Calculated properties

* wurtzite aluminum antimonide(11-20) surface [P63mc], 8.7 Å film: r2SCAN ionisation energy 5.29 eV [experiment: AlSb (phase not stated): ionisation energy 5.22 eV (photothreshold)]
* lead tetrafluoride (PbF4) [I4/mmm], 2D sheet, 3 layers: PBE0@PBE (remark: doubtful: the k-points may have missed a band edge, or a crossing of bands) ionisation energy 12.94 eV
* Fe2Ni3 [C2/m]: PBEsol (remark: doubtful: it includes the strain energy of another functional's geometry) ΔEf 0.00 eV/atom
* Sr2TiRuO6 [I4/m]: PBE near-Fermi-level density of states (DOS, window half-width ≈ 0.4 eV) 0.283 states/eV per atom, spin polarisation near the Fermi level -52.42 %, largest on-site spin moment 1.372 μ_B
* cadmium metagermanate (CdGeO3) [R-3c], (11-20) slab, 5.3 Å film: LDA electron affinity (EA) 5.22 eV
* CuCrSe2 [R3m], (11-20) surface, 7.3 Å film: LDA surface formation energy 0.67 J m⁻²
* GeSb2SeTe3 [R3m], neutral Ge interstitial, 28-atom cell: rev-vdW-DF2 largest host-atom relaxation distance 0.367 Å
* rutile VO2 [P42/mnm], (100) surface, 11.4 Å film: r2SCAN (remark: doubtful) vacuum work function 5.87 eV [experiment: VO2 (P21/c): work function 4.81 eV]
* InAl3(0001) surface [P63/mmc], 5.1 Å film: RPBE vacuum work function 3.71 eV
* LaMnSi2(001) surface [Cmcm], 4.0 Å film: PBEsol net magnetic moment μ 0.85 Bohr magnetons per atom
* Ti2Pt2SiGe [P-4m2], Cu substituting for Pt, 1 in 8: r2SCAN substitution energy E_sub 2.85 eV
* WMoSi4(010) surface [P21/m], 4.6 Å film: r2SCAN vacuum work function 4.41 eV
* HfTa2C3(110) surface [I4/mmm], 6.7 Å film: PBEsol average nearest-neighbor distance ⟨dNN⟩ 2.166 Å, slab thickness between the outermost nuclei 4.619 Å, shortest interatomic distance 2.073 Å
* MgO [Fm-3m], (110) surface, 6.0 Å film: PW91 (remark: doubtful: it includes the strain energy of another functional's geometry) surface formation energy 2.09 J m⁻² [experiment: MgO (Fm-3m): surface energy 1.2 J/m² (experimental)]
* VPtSSe3 [Pm]: PBE+D3(BJ) ΔEf -0.52 eV/atom
* WNbSi4 [C2/m], Ta_Nb, 1 in 6: r2SCAN near-Fermi-level density of states (DOS, window half-width ≈ 0.4 eV) 0.251 states/eV per atom